Simulation summary

1. orthorhombic LaLuInF₇ [No. 38]: SevenNet-0 (machine-learned potential) min. optical phonon freq. at Γ (imag. as negative) -52.75 cm-1
2. tetragonal NaInGeO₄ [No. 82]: DFT-PBEsol min. optical phonon freq. at Γ (imag. as negative) 129.9 cm-1, one-third of the trace of the high-frequency dielectric tensor 3.134, long-wavelength refractive index n_∞ averaged over polarisation directions 1.770, Δn (n_e − n_o) 0.075
3. orthorhombic TaBiV₂O₁₀ [No. 38]: PBEsol+U min. optical phonon freq. at Γ (imag. as negative) -36.60 cm-1
4. hexagonal In₂Sb [No. 194]: HISS+SOC min. optical phonon freq. at Γ (imag. as negative) -29.76 cm-1
5. monoclinic LaS₂ [No. 12]: DFT (LDA) min. optical phonon freq. at Γ (imag. as negative) 71.28 cm-1
6. TaTiSi2 [Amm2]: DFT-PBEsol min. optical phonon freq. at Γ (imag. as negative) 161.3 cm-1, electron-phonon coupling strength λ 0.450, electron mean free path at 300 K 5.173 nm
7. tetragonal ordered AlP₀.₄As₀.₆ [No. 119], +1% biaxial strain in the (110) plane: DFT-r2SCAN min. optical phonon freq. at Γ (imag. as negative) 81.74 cm-1, one-third of the trace of the high-frequency dielectric tensor 7.879, long-wavelength refractive index n_∞ averaged over polarisation directions 2.807
8. monoclinic KZrSbO₅ [No. 15]: DFT-PBEsol min. optical phonon freq. at Γ (imag. as negative) 57.46 cm-1, one-third of the trace of the high-frequency dielectric tensor 3.921, long-wavelength refractive index n_∞ averaged over polarisation directions 1.980
9. monoclinic Pt₂AgAu [No. 10], +1% biaxial strain in the (001) plane: SOGGA min. optical phonon freq. at Γ (imag. as negative) 77.45 cm-1
10. cubic Mn₄Ni₄BiSb₃ [No. 215]: DFT-PBEsol min. optical phonon freq. at Γ (imag. as negative) 91.76 cm-1
11. tetragonal CaAu₂Si₂ [No. 139], on the lattice of CaAu2Ge2: HISS min. optical phonon freq. at Γ (imag. as negative) 30.14 cm-1
12. triclinic TiAgF₆ [No. 2], +1% biaxial strain in the (001) plane: HISS min. optical phonon freq. at Γ (imag. as negative) 34.47 cm-1
13. cubic Cs₂TiTeO₆ [No. 225]: DFT-PBEsol min. optical phonon freq. at Γ (imag. as negative) -134.1 cm-1, lowest photon energy hν with α ≥ 10 μm⁻¹ 1.908 eV, optical reflectance for 589 nm light 27.20 %, optical constant k at λ = 589 nm 0.601, Δn (n_e − n_o) 0.000
14. orthorhombic Fe₄PtNi [No. 65]: DFT-PBEsol min. optical phonon freq. at Γ (imag. as negative) 111.6 cm-1
15. monoclinic Nb₆Mo [No. 12]: DFT-PBEsol min. optical phonon freq. at Γ (imag. as negative) 100.1 cm-1
16. monoclinic ordered Zr₀.₅Ti₀.₅Te₂ [No. 10]: r²SCAN+D3(BJ) min. optical phonon freq. at Γ (imag. as negative) 75.94 cm-1
17. monoclinic Tl₂MoO₂S₂ [No. 15]: DFT-HSE06 min. optical phonon freq. at Γ (imag. as negative) 21.04 cm-1
18. trigonal CaAu₂AgZn₂ [No. 164], -3% biaxial strain in the (0001) plane, other dimensions held: DFT-r2SCAN min. optical phonon freq. at Γ (imag. as negative) 67.65 cm-1
19. rhombohedral Sc₃Bi₂ [No. 166]: DFT-HSE06 min. optical phonon freq. at Γ (imag. as negative) -25.98 cm-1
20. orthorhombic TiNbSi₂ [No. 26]: PET-OMat-S (machine-learned potential) min. optical phonon freq. at Γ (imag. as negative) 151.5 cm-1
21. trigonal CdSe [No. 152]: HISS (remark: doubtful) min. optical phonon freq. at Γ (imag. as negative) 18.91 cm-1
22. orthorhombic NbGa [No. 63]: DFT (LDA) min. optical phonon freq. at Γ (imag. as negative) 97.57 cm-1
23. monoclinic AlBN₂ [No. 6], +2.4% biaxial strain in the (100) plane: r²SCAN+rVV10 min. optical phonon freq. at Γ (imag. as negative) 281.6 cm-1, κ_l,avg (300 K) 57.10 W m-1 K-1, average κ_L at 300 K (isotopically pure) 57.76 W m-1 K-1
24. tetragonal Hf₂Si [No. 140], +2% uniaxial strain along [110], other dimensions held: DFT-r2SCAN min. optical phonon freq. at Γ (imag. as negative) 104.8 cm-1